Simulation summary

| crystal | symmetry | case | functional | remark | result |
|---|---|---|---|---|---|
| Li8Pb3 | R-3m, rhombohedral | r2SCAN structure | HSE06 | - | Sharvin conductance per unit area through the (0001) plane 0.208 ×10¹⁵ S/m²; Sharvin conductance per unit area through the (10-10) plane 0.347 ×10¹⁵ S/m²; Sharvin conductance per unit area through the (11-20) plane 0.344 ×10¹⁵ S/m²; Sharvin conductance per unit area through the (10-11) plane 0.342 ×10¹⁵ S/m² |
| D024 TiPt3 | P63/mmc | r2SCAN structure | r2SCAN + spin-orbit coupling | - | Sharvin conductance per unit area through the (0001) plane 0.118 ×10¹⁵ S/m²; Sharvin conductance per unit area through the (10-10) plane 0.0701 ×10¹⁵ S/m²; Sharvin conductance per unit area through the (11-20) plane 0.0711 ×10¹⁵ S/m²; Sharvin conductance per unit area through the (10-11) plane 0.0860 ×10¹⁵ S/m² |
| HfMoSi | Pnma | r2SCAN structure, axes b < a < c | r2SCAN | - | Sharvin conductance per unit area through the (001) plane 0.351 ×10¹⁵ S/m²; Sharvin conductance per unit area through the (100) plane 0.361 ×10¹⁵ S/m²; Sharvin conductance per unit area through the (010) plane 0.316 ×10¹⁵ S/m²; Sharvin conductance per unit area through the (110) plane 0.333 ×10¹⁵ S/m²; Sharvin conductance per unit area through the (101) plane 0.354 ×10¹⁵ S/m²; Sharvin conductance per unit area through the (011) plane 0.318 ×10¹⁵ S/m² |
| SrNbO3 | Pnma, orthorhombic | r2SCAN structure, axes a < c < b | PBEsol | - | Sharvin conductance per unit area through the (001) plane 0.512 ×10¹⁵ S/m²; Sharvin conductance per unit area through the (100) plane 0.517 ×10¹⁵ S/m²; Sharvin conductance per unit area through the (010) plane 0.444 ×10¹⁵ S/m²; Sharvin conductance per unit area through the (110) plane 0.534 ×10¹⁵ S/m²; Sharvin conductance per unit area through the (101) plane 0.451 ×10¹⁵ S/m²; Sharvin conductance per unit area through the (011) plane 0.531 ×10¹⁵ S/m² |
| Rh | Fm-3m, cubic | - | TASK | not checked against measurements | Sharvin conductance per unit area through the (001) plane 2.42 ×10¹⁵ S/m²; Sharvin conductance per unit area through the (110) plane 2.36 ×10¹⁵ S/m²; Sharvin conductance per unit area through the (111) plane 2.25 ×10¹⁵ S/m²; ballistic conductance per area, mean over all planes 2.36 ×10¹⁵ S/m² |
| LuNiB4 | Pbam, orthorhombic | r2SCAN structure, axes c < a < b | LAK | - | Sharvin conductance per unit area through the (111) plane 0.539 ×10¹⁵ S/m² |
| orthorhombic TiNiSi | Pnma, orthorhombic | r2SCAN structure, axes b < a < c | PBEsol | - | Sharvin conductance per unit area through the (111) plane 0.0791 ×10¹⁵ S/m² |
| Li2AuIn | F-43m, cubic | - | TASK | not checked against measurements | Sharvin conductance per unit area through the (001) plane 0.763 ×10¹⁵ S/m²; Sharvin conductance per unit area through the (110) plane 0.743 ×10¹⁵ S/m²; Sharvin conductance per unit area through the (111) plane 0.758 ×10¹⁵ S/m²; ballistic conductance per area, mean over all planes 0.754 ×10¹⁵ S/m² |
| BaCuP | P63/mmc, hexagonal | r2SCAN structure | LAK | - | Sharvin conductance per unit area through the (0001) plane 0.0365 ×10¹⁵ S/m²; Sharvin conductance per unit area through the (10-10) plane 0.0567 ×10¹⁵ S/m²; Sharvin conductance per unit area through the (11-20) plane 0.0567 ×10¹⁵ S/m²; Sharvin conductance per unit area through the (10-11) plane 0.0548 ×10¹⁵ S/m² |
| rock-salt SnAs | Fm-3m | - | PBEsol | not checked against measurements | Sharvin conductance per unit area through the (001) plane 0.715 ×10¹⁵ S/m²; Sharvin conductance per unit area through the (110) plane 0.818 ×10¹⁵ S/m²; Sharvin conductance per unit area through the (111) plane 0.864 ×10¹⁵ S/m²; ballistic conductance per area, mean over all planes 0.804 ×10¹⁵ S/m² |
| L12 Ni3Sn | Pm-3m, cubic | r2SCAN structure | LAK | - | Sharvin conductance per unit area through the (001) plane 0.246 ×10¹⁵ S/m²; Sharvin conductance per unit area through the (110) plane 0.272 ×10¹⁵ S/m²; Sharvin conductance per unit area through the (111) plane 0.272 ×10¹⁵ S/m² |
| ScPdGa | Pnma, orthorhombic | r2SCAN structure, axes b < a < c | r2SCAN | - | Sharvin conductance per unit area through the (001) plane 0.413 ×10¹⁵ S/m²; Sharvin conductance per unit area through the (100) plane 0.660 ×10¹⁵ S/m²; Sharvin conductance per unit area through the (010) plane 0.536 ×10¹⁵ S/m²; Sharvin conductance per unit area through the (110) plane 0.626 ×10¹⁵ S/m²; Sharvin conductance per unit area through the (101) plane 0.613 ×10¹⁵ S/m²; Sharvin conductance per unit area through the (011) plane 0.511 ×10¹⁵ S/m² |